First-principles data

rutile GeO2 (P42/mnm), substitutional iron on the germanium site (Fe(Ge)), ground-state structure at each charge state q / r2SCAN (remark: not checked against measurements) / charge-state transition level (0/1-) referenced to the VBM 1.26 eV / pressure derivative of the (0/-1) level position above the valence-band maximum 40 meV/GPa / pressure derivative of the (0/-1) level depth below the conduction-band minimum 11 meV/GPa
rutile TiO2 (P42/mnm), substitutional aluminum on the titanium site (Al(Ti)) / HSE06 (remark: the host's gap is unsure; set by a bond between the host's own atoms, which hardly bind the guest; not checked against measurements) / charge-state transition level (1+/1-) referenced to the VBM 0.54 eV / charge-state transition level (1+/1-) under the CBM 2.88 eV
monoclinic HfO2, calcium-hydrogen pair (Ca(Hf)–H(i)), total spin moment of 1 μB in the -2 charge state and 0 μB in the -3 charge state, with a metastable structure in the -2 charge state / r2SCAN (remark: one charge is never the lowest (negative U); the pair isn't bound at some charges; this method missed its lab check) / charge-state transition level (2-/3-) referenced to the VBM 2.31 eV / charge-state transition level (2-/3-) under the CBM 2.28 eV
β-Si3N4, phosphorus-phosphorus pair (P(Si)–P(Si)), net magnetization 0 μB (q = 0), 1 μB (q = -1) / DD-r2SCAN (remark: it has rearranged away from the named sites; one charge is never the lowest (negative U)) / charge-state transition level (0/1-) referenced to the VBM 5.36 eV / charge-state transition level (0/1-) under the CBM 1.59 eV
HfSiO4 (I41/amd), aluminum-silicon pair (Al(Si)–Si(Hf)), ground-state structure at each charge state q / HSE06 (remark: the pair may not be bound; not checked against measurements) / charge-state transition level (2-/3-) referenced to the VBM 5.88 eV / pressure derivative of the (-2/-3) level position above the valence-band maximum 52 meV/GPa / pressure derivative of the (-2/-3) level depth below the conduction-band minimum -27 meV/GPa
Cl on S's site beside Cl on S's site in the same plane in free-standing monolayer 2H-MoS2 / dielectric-dependent range-separated hybrid r2SCAN (remark: a charge is only barely stable; such values missed their lab check) / charge-state transition level (0/1-) referenced to the VBM 2.63 eV / charge-state transition level (0/1-) under the CBM 0.13 eV / ε(0/-1) − E_vac -4.03 eV
GaN, manganese-phosphorus pair (Mn(Ga)–P(N)), ground-state structure at each charge state q / r2SCAN (remark: not checked against measurements) / charge-state transition level (1+/0) referenced to the VBM 1.02 eV / pressure derivative of the (+1/0) level position above the valence-band maximum 9 meV/GPa / pressure derivative of the (+1/0) level depth below the conduction-band minimum 27 meV/GPa
As2Se3 (C2/m), interstitial silver (Ag(i)) / r2SCAN+rVV10 with HSE06 band edges (remark: a lower state may be missing; less sure for a partly filled d or f shell; this method missed its lab check) / charge-state transition level (1+/1-) referenced to the VBM 0.83 eV / charge-state transition level (1+/1-) under the CBM 0.23 eV
Si2CN4 (Aea2), substitutional gallium on the carbon site (Ga(C)) / HSE06 (remark: the host's gap may be too narrow; not checked against measurements) / charge-state transition level (0/1-) referenced to the VBM 1.62 eV / charge-state transition level (0/1-) under the CBM 4.16 eV
HfZrO4 (Pc), magnesium-tungsten pair (Mg(Hf)–W(Hf)), chemically ordered alloy, most stable configuration at every charge state / HSE06 (remark: not checked against measurements) / charge-state transition level (1-/2-) referenced to the VBM 3.88 eV / pressure derivative of the (-1/-2) level position above the valence-band maximum 15 meV/GPa / pressure derivative of the (-1/-2) level depth below the conduction-band minimum -4 meV/GPa
3C-SiC (F-43m), silicon self-interstitial (Si(i)), net magnetization 1 μB (q = +3), 2 μB (q = +2) / DD-r2SCAN (remark: the spin is unsure; depends on the cell's size) / charge-state transition level (3+/2+) referenced to the VBM 1.95 eV / charge-state transition level (3+/2+) under the CBM 0.65 eV
beta-Ga2O3 (C2/m), hydrogen-oxygen pair (H(i)–O(i)), total spin moment of 1 μB in the 0 charge state and 0 μB in the -1 charge state, with a metastable structure in the 0 charge state / DD-r2SCAN (remark: one charge is never the lowest (negative U)) / charge-state transition level (0/1-) referenced to the VBM 2.45 eV / charge-state transition level (0/1-) under the CBM 3.09 eV
bixbyite In2O3 (Ia-3), nitrogen-zinc pair (N(O)–Zn(In)), ground-state structure at each charge state q / HSE06 (remark: its two charges lie on unlike sites or axes; not checked against measurements) / charge-state transition level (3+/2+) referenced to the VBM 1.22 eV / pressure derivative of the (+3/+2) level position above the valence-band maximum -37 meV/GPa / pressure derivative of the (+3/+2) level depth below the conduction-band minimum 74 meV/GPa
cubic Dy2O3, interstitial gold (Au(i)) / HSE06 (remark: a lower state may be missing; spin-orbit coupling matters here, and is left out; the carriers may be the host's own; less sure for a partly filled d or f shell; a charge may not be stable; the host's gap may be too narrow; this method missed its lab check) / charge-state transition level (4+/3+) referenced to the VBM 0.10 eV / charge-state transition level (4+/3+) under the CBM 5.36 eV
cubic Y2O3 (Ia-3), aluminum-hafnium pair (Al(Y)–Hf(Y)), ground-state structure at each charge state q / r2SCAN (remark: one charge would lose its carrier to a band; not checked against measurements) / charge-state transition level (0/1-) referenced to the VBM 4.73 eV / pressure derivative of the (0/-1) level position above the valence-band maximum 79 meV/GPa / pressure derivative of the (0/-1) level depth below the conduction-band minimum -51 meV/GPa
Al8SbAs7 (F-43m), Pd on Al's site, an ordered alloy, on the 16e site with 3 As + 1 Sb neighbours at a mean 2.49 Å / G0W0@r2SCAN + r2SCAN relaxation energies (remark: less sure for a partly filled d or f shell; a lower state may be missing; not converged with the cell's size; not checked against measurements) / charge-state transition level (1+/0) referenced to the VBM 0.43 eV / charge-state transition level (0/1-) referenced to the VBM 1.11 eV